K₂NbF₇ (space group P2₁/c) was studied in r2SCAN, where its distance between the nearest niobium and fluorine atoms equals 1.94 Å and its distance between the nearest potassium and fluorine atoms equals 2.63 Å.
orthorhombic Ag₂CrO₄ was studied in r²SCAN + spin-orbit coupling, where its valence-band spin splitting Δv equals 0.00 meV, its linear spin-splitting coefficient for holes equals 0.00 eV Å, its conduction band spin-splitting energy equals 0.00 meV and its spin-splitting strength α in the conduction band equals 0.00 eV Å.
Within r2SCAN, Ni8Ir2Zn (space group C2/m) is found to have an incompressibility of 226 GPa.
BaBiVO₅ (space group P1̄) was studied in r2SCAN, where its average electron effective mass equals 3.60 m₀.
Cr₄Fe₅ (space group I4/mmm) was studied in r2SCAN, where its d ln M/d ln V equals 1.20 and its modulus of hydrostatic compression equals 206 GPa.
SrAg₂InGe (space group Imm2) was studied in r2SCAN, where its Im ε_inter at ħω = 0.5 eV equals 15, its Im ε_inter at ħω = 0.75 eV equals 19, its Im ε_inter at ħω = 1 eV equals 13, its Im ε_inter at ħω = 1.25 eV equals 11, its Im ε_inter at ħω = 1.5 eV equals 15 and its Im ε_inter at ħω = 2 eV equals 16.
Within r2SCAN, La3Ag3In8 (space group Immm) is found to have a spectral reflectance R(λ) at 450 nm of 58 %, a spectral reflectance R(λ) at 550 nm of 59 %, a spectral reflectance R(λ) at 633 nm of 61 % and a spectral reflectance R(λ) at 650 nm of 61 %.
AuSbP₂F₁₂ (space group P2₁/c) was studied in r²SCAN+rVV10, where its mean Bader basin volume V_Bader of Au equals 27.3 Å³, its mean Bader basin volume V_Bader of Sb equals 8.2 Å³, its mean Bader basin volume V_Bader of P equals 7.3 Å³ and its mean Bader basin volume V_Bader of F equals 15.9 Å³.
Ca2MgMoN4 (space group Pmn21) was studied in r2SCAN (remark: elastically unstable), where its density equals 3.48 g cm⁻³.
Within r2SCAN, Ba2Cu2Ga (space group Immm) is found to have an absorption cross section per particle volume (C_abs/V) for a small sphere immersed in water, 400 to 700 nm of 24 μm²/μm³ and an absorption cross section per particle volume (C_abs/V) for a small sphere immersed in water, 700 to 1350 nm of 6.0 μm²/μm³.
Within r2SCAN, Tm6WO12 (space group R-3) is found to have an ab-plane hole mass of 2.7 m₀ and an effective hole mass along the crystallographic c axis of 8.2 m₀.
Within r2SCAN, CaZrIr₄Si₄ (space group P4/mmm) is found to have an E_f of -1.0 eV per atom.
Ru₂Ir (space group Pnma) was studied in r2SCAN, where its real part ε1 of the complex permittivity for 633 nm light equals 8.8 and its imaginary part of the dielectric constant at a wavelength of 633 nm equals 45.
MnCr2Se6 (space group C2/m) was studied in r²SCAN+rVV10, where its D(EF) equals 0.38 per eV per atom.
La₃AgAl₂ (space group P4/mmm) was studied in r2SCAN, where its real part ε1 of the complex permittivity for 633 nm light equals -9.6 and its imaginary part of the dielectric constant at a wavelength of 633 nm equals 23.
CsTmZnSe3 (space group Cmcm) was studied in r²SCAN+rVV10, where its elastic constant C11 equals 75.2 GPa, its elastic constant C12 equals 16.6 GPa, its elastic constant C13 equals 12.4 GPa, its elastic constant C22 equals 40.6 GPa, its elastic constant C23 equals 12.6 GPa and its elastic constant C33 equals 91.8 GPa.
SrAu2Zn5 (space group Immm) was studied in r2SCAN, where its bulk resistivity times mean free path along the axis where the product is largest equals 14.4 ×10⁻¹⁶ Ω m².
YbCd₄O(BO₃)₃ (space group Cm) was studied in r2SCAN, where its energy separation between the spin-up and spin-down valence band maxima equals 0.01 eV and its opposite-spin conduction band edge above the CBM equals 1.81 eV.
AuCrS2 (space group R-3m) was studied in r2SCAN, where its conduction-band effective mass parallel to the ab plane equals 0.75 m₀ and its c-axis electron effective mass equals 0.52 m₀.
CuAu4Ge (space group C2/m) was studied in r2SCAN, where its Cu 3d PDOS per atom integrated over occupied states equals 9.8, its EF-referenced center of mass of the occupied Cu 3d partial DOS equals -2.22 eV, its Au 5d PDOS per atom integrated over occupied states equals 9.7, its EF-referenced center of mass of the occupied Au 5d partial DOS equals -4.60 eV, its Ge 4s PDOS per atom integrated over occupied states equals 1.7 and its EF-referenced center of mass of the occupied Ge 4s partial DOS equals -8.42 eV.
AuS₂Cl₂ (space group P1̄) was studied in r²SCAN+rVV10, where its average electron effective mass equals 1.40 m₀.
Within r2SCAN, Y6Zn5In (space group Immm) is found to have an orbital-resolved DOS at EF for Y 4d (eV⁻¹ per Y atom) of 1.34, an orbital-resolved DOS at EF for Zn 3d (eV⁻¹ per Zn atom) of 0.023, an orbital-resolved DOS at EF for In 5s (eV⁻¹ per In atom) of 0.028 and an orbital-resolved DOS at EF for In 5p (eV⁻¹ per In atom) of 0.32.
Within r2SCAN, Sr₂AuSn₃ (space group Fmmm) is found to have an absorption cross section per particle volume (C_abs/V) for a small sphere immersed in water, 400 to 700 nm of 13 μm²/μm³ and an absorption cross section per particle volume (C_abs/V) for a small sphere immersed in water, 700 to 1350 nm of 5.9 μm²/μm³.
Within r²SCAN+rVV10, RaSbO₂I (space group Cmcm) is found to have a convex hull distance ΔE_hull of 0.0 meV/atom, an energy of cohesion of 4.37 eV per atom, a density of 6.55 g cm⁻³ and a heat of formation with spin-orbit effects included of -2.035 eV per atom.